Calculated properties

Formula & Space group & System & Functional & Result \\
\hline
TaWCSi & C2/m & under biaxial strain of +2.4% in the (001) plane & PBEsol & a-axis lattice constant 11.40 Å; unit-cell edge length b 3.161 Å; c-axis lattice parameter 6.217 Å; mass density 12.63 g/cm3; average nearest-neighbor distance 2.272 Å; d_min(Si–first shell) 2.469 Å \\
K2Ca2AsSb & P4mm & - & PBE & a-axis lattice constant 5.235 Å; c-axis lattice parameter 8.067 Å; mass density 2.667 g/cm3; average nearest-neighbor distance 3.177 Å \\